{"formula": "Fddd TiSi2(001) on C2/c Ta2O5(100)", "xc": "r2SCAN+rVV10", "remark": "this method failed a lab check: work of separation", "work of separation (WoS) [J/m^2]": 1.43}
{"formula": "CuAl(10-1) grown on Y2SiO5(11-1)", "xc": "r2SCAN+rVV10", "shortest interfacial contact distance [Å]": 1.83, "interface dipole barrier [eV]": 2.50}